rhombohedral GeSb₂SeTe₃ (R3m)
functional: rev-vdW-DF2
mean atomic volume: 30 Å³/atom

GeSi2C2Sn (P3m1), neutral Ge-on-Si antisite (next to 4 C), 24-atom cell
functional: r2SCAN meta-GGA
N(E) within ~0.4 eV of EF: 0.087 states/eV per atom

TiTaCo6 (P4/mmm), Mo substituting for Ta, 1 in 4
functional: GGA-PBE
remark: doubtful: it includes the strain energy of another functional's geometry
substitution energy: 0.6 eV

Ti8C5 (R-3m), B substituting for C (site 2 of 3), 1 in 10
functional: SevenNet-l3i5 (machine-learned potential)
substitution energy: 1.2 eV